CrAsO4 (I41md)
functional: r2SCAN+U
d ln M/d ln V: 0.19
bulk modulus of elasticity: 218 GPa

rhombohedral Sr3LaY3Te8 (R-3m)
functional: r2SCAN+rVV10
Sr 4d projected DOS at the Fermi level (states/eV per Sr atom): 0.30
La 5d projected DOS at the Fermi level (states/eV per La atom): 0.53
La 4f projected DOS at the Fermi level (states/eV per La atom): 0.069
Y 4d projected DOS at the Fermi level (states/eV per Y atom): 0.87
Te 5s projected DOS at the Fermi level (states/eV per Te atom): 0.003
Te 5p projected DOS at the Fermi level (states/eV per Te atom): 0.052